Calculated properties

Compound & Symmetry & Theory & Result \\
\hline
Ir2FeGa & P4/mmm & r2SCAN meta-GGA & ρ 15.48 g/cm^3; energy relative to competing phases 22 meV atom⁻¹; cohesion energy 5.77 eV atom⁻¹; N(E$_F$) 0.27 per eV per atom \\
Mg$_3$ReN$_4$ & No. 121 & r2SCAN meta-GGA & heat of formation -0.72 eV atom⁻¹ \\
LiSbO$_3$ & No. 12 & r2SCAN meta-GGA & Debye average elastic wave velocity (v$_m$) 3.10 km s⁻¹; longitudinal sound velocity along the fastest direction 7.16 km s⁻¹; minimum sound velocity over all directions 1.74 km s⁻¹; polycrystalline specific acoustic impedance ρv_L 27.4 MRayl; amorphous limit of the lattice thermal conductivity at 300 K from the Cahill model 1.07 W/m·K \\
LaSeCl & No. 62 & DFT (PBE) & ρ 5.48 g/cm^3; energy relative to competing phases 13 meV atom⁻¹; cohesion energy 4.98 eV atom⁻¹ \\
KNbCl$_6$ & No. 149 & r2SCAN+rVV10 & average volume per atom 33.0 Å^3/atom \\
Cs$_2$KRhF$_6$ & No. 225 & PBEsol, Reuss's bound at 300 K & PBEsol-calculated K$_{Reuss}$ at 300 K 33 GPa \\
Sm$_2$NbN$_3$ & No. 164 & DFT (PBE) & heat of formation -1.27 eV atom⁻¹ \\
Y$_2$Pt$_2$SbAs & No. 115 & DFT (PBE) & average volume per atom 23.2 Å^3/atom \\
CaZnAl & No. 194 & r2SCAN meta-GGA & modulus of rigidity (G) 37 GPa; Young modulus 89 GPa \\
Ba$_2$CuO$_2$(CO$_3$) & No. 113 & r2SCAN meta-GGA & theoretical band gap E$_g$ 0.33 eV \\
MnCo$_2$ & No. 164 & r2SCAN meta-GGA & heat of formation -0.04 eV atom⁻¹ \\
KAg2GeTe4 & I-42m & r2SCAN meta-GGA & ρ 5.44 g/cm^3; energy relative to competing phases 32 meV atom⁻¹; cohesion energy 2.76 eV atom⁻¹; N(E$_F$) 0.45 per eV per atom \\